Simulation summary

At the HSE06 on r2SCAN geometries level, an O atom (bonded to 1 In and 2 Ga at 1.86 to 2.14 Å) in amorphous InGaZnO4 with a low mass density of 4.75 g cm⁻³ (pristine structure from quench run 4) (remark: such values missed their lab check; a learned potential made the glass) shows a C_Q (e²qQ/h) of ¹⁷O of 6.04 MHz.